{"formula": "full-Heusler Ru2VGe", "xc": "B3LYP", "unit-cell parameter a [Å]": 6.047}
{"formula": "strontium dioxide", "sg": "I4/mmm, no. 139", "xc": "r²SCAN+D4", "formation energy [eV per atom]": -2.13, "measured": "formation enthalpy = -153.2 kcal/mol (tetragonal, 298 K)"}